Computed values

At the DFT-PBEsol level, AlNbO4 (Pnc2) shows an E_form of -2.86 eV atom⁻¹.

According to PET-MAD-S 1.6 (machine-learned potential), YScInAlN4 (Pm) has an E_form of -1.28 eV atom⁻¹.

According to DFT-r2SCAN, TaNb3P3N (Pm) has an E_form of -0.96 eV atom⁻¹.

According to DFT-PBE, Sr2NF (R-3m) has an E_form of -1.86 eV atom⁻¹.

At the SevenNet-l3i5 (machine-learned potential) level, SnSe2 (Fd-3m) shows an E_form of -0.34 eV atom⁻¹. When SnSe2 (P-3m1) is measured, the formation enthalpy is -124.7 kJ/mol, or -0.4308 eV/atom (298 K).

At the DFT-PBEsol level, TaNb (Cmmm) shows an E_form of 0.00 eV atom⁻¹.

According to DFT-PBEsol, Be24HfMn (C2/m) (remark: doubtful: it includes the strain energy of another functional's geometry) has an E_form of -0.09 eV atom⁻¹.

At the DFT-PBE level, TiNiSi4 (R-3m) (remark: doubtful: it includes the strain energy of another functional's geometry) shows an E_form of -0.32 eV atom⁻¹.

According to rSCAN, HfSn2GeO8 (P2/m) (remark: doubtful: it includes the strain energy of another functional's geometry) has an E_form of -2.37 eV atom⁻¹.

At the DFT-r2SCAN level, CuPt-ordered GaAlAs2 (remark: doubtful: it includes the strain energy of another functional's geometry) shows an E_form of -0.54 eV atom⁻¹.

At the DFT-PBEsol level, La2Ru6SiGe3 (P-6m2) shows an E_form of -0.48 eV atom⁻¹.

According to PBEsol+D3(BJ), In3Al2P4As (R3m) (remark: doubtful: it includes the strain energy of another functional's geometry) has an E_form of -0.25 eV atom⁻¹.

According to DFT-PBE, CsLiS (P6_3/mmc) (remark: doubtful: it includes the strain energy of another functional's geometry) has an E_form of -1.13 eV atom⁻¹.

According to DFT-PBEsol, Ga4AlAs3PSb (Cm) has an E_form of -0.30 eV atom⁻¹.

At the DFT-PBE level, Nb3AsP2 (Imm2) shows an E_form of -0.91 eV atom⁻¹.

At the DFT-PBE level, a sheet of Hf3S3Te2Se (P31m) (1 layer) (remark: doubtful: it includes the strain energy of another functional's geometry) shows an E_form of -1.28 eV atom⁻¹.

At the DFT-r2SCAN level, B4N2AsP (P1) (remark: doubtful: it includes the strain energy of another functional's geometry) shows an E_form of -0.27 eV atom⁻¹.

According to MACE-MPA-0 (machine-learned potential), CsErS4 (P4/nbm) (remark: not the ground state) has an E_form of -1.22 eV atom⁻¹.

According to DFT-PBE, SnHfGe2 (R3m) has an E_form of 0.25 eV atom⁻¹.

According to PET-MAD-S 1.6 (machine-learned potential), LaTh3Zn2 (Fmm2) has an E_form of -0.22 eV atom⁻¹.

At the PET-MAD-S 1.6+D3(BJ) (machine-learned potential) level, HfSeS (C2/m) shows an E_form of -1.72 eV atom⁻¹.

At the PET-OMat-S (machine-learned potential) level, In4Ga2As5Sb (P3m1) shows an E_form of -0.22 eV atom⁻¹.

According to PET-OMAD-S+D3(BJ) (machine-learned potential), WMoTeSSe2 (Pm) has an E_form of -0.61 eV atom⁻¹.

At the DFT-PBEsol level, Ba4TiNbSn2O12 (I4/mmm) shows an E_form of -2.71 eV atom⁻¹.